According to r2SCAN, TiHf2N2 (space group C2/m) has a net moment of 0.00 μB per atom.
According to r2SCAN, TiO2 (space group C2) has a net moment of 0.00 μB per atom.
At the PBEsol level, Pd6Ni2Te (space group C2/m) (remark: the magnetic order is undecided) shows a net moment of 0.26 μB per atom.
At the r2SCAN level, cubic GaBiO3 shows a net moment of 0.00 μB per atom.
According to r2SCAN, Cr3Ge (space group P4/mmm) has a net moment of 0.74 μB per atom.
According to r2SCAN, Al2CuPN4 (space group Pmn21) has a net moment of 0.00 μB per atom.
According to r2SCAN, TaAuO4 (space group P21/c) has a net moment of 0.00 μB per atom.
At the r2SCAN level, WZr (space group Fd-3m) shows a net moment of 0.00 μB per atom.
At the r²SCAN+rVV10 level, Ga3S4 (space group C2/m) shows a net moment of 0.00 μB per atom.
At the r2SCAN level, Be2FeMn3B4 (space group Amm2) (remark: the magnetic order is undecided) shows a net moment of 0.00 μB per atom.
At the r²SCAN+U level, CrZn2O4 (space group Fd-3m) shows a net moment of 0.00 μB per atom.
At the r2SCAN level, Zn3Be2O5 (space group C2) shows a net moment of 0.00 μB per atom.
According to r²SCAN+rVV10, BiCs3Te3 (space group P213) has a net moment of 0.00 μB per atom.
According to r²SCANh, InZnBaNaO4 (space group I-4) has a net moment of 0.00 μB per atom.
At the HSEsol level, InI (space group Cmcm) shows a net moment of 0.00 μB per atom.
According to r²SCAN+rVV10, Sn3MoAs6 (space group R-3m) has a net moment of 0.00 μB per atom.
According to r2SCAN, Al4Co8FeZr3 (space group Pm-3m) has a net moment of 0.50 μB per atom.
According to r2SCAN, MoZn2SiN4 (space group Cm) has a net moment of 0.00 μB per atom.
According to r²SCAN+rVV10, TiPbO4 (space group P21/c) has a net moment of 0.00 μB per atom.
At the PBEsol level, ScFe2Ge (space group P63/mmc) shows a net moment of 0.77 μB per atom.
According to r2SCAN, ordered SrFeAs1.5P0.5 (space group Pm) has a net moment of 0.00 μB per atom.
According to r²SCAN+rVV10, In2BiYO6 (space group Pbcm) has a net moment of 0.00 μB per atom.
According to r2SCAN, InNb6Te3Se5 (space group P-6) has a net moment of 0.00 μB per atom.
At the r2SCAN level, YNiZn4 (space group Cccm) shows a net moment of 0.00 μB per atom.
According to r2SCAN, RuY4Te (space group Pnma) (remark: the magnetic order is undecided) has a net moment of 0.08 μB per atom.
According to r2SCAN, Ga4Cu3LiS8 (space group P-4) has a net moment of 0.00 μB per atom.
At the r2SCAN level, OsTm4Te (space group Pnma) (remark: 4f moments left out) shows a net moment of 0.00 μB per atom.
At the r²SCAN+rVV10 level, Ba4P2S (space group I-42d) shows a net moment of 0.00 μB per atom.
At the r2SCAN level, Al4Ni3Fe (space group Im-3m) shows a net moment of 0.19 μB per atom.
At the r2SCAN level, ordered Ba0.6Ca0.4O (space group R-3m) shows a net moment of 0.00 μB per atom.
According to r²SCAN+rVV10, Mo2YN5 (space group C2) has a net moment of 0.00 μB per atom.
According to r²SCAN+rVV10, OsSb2O7 (space group Pnna) has a net moment of 0.00 μB per atom.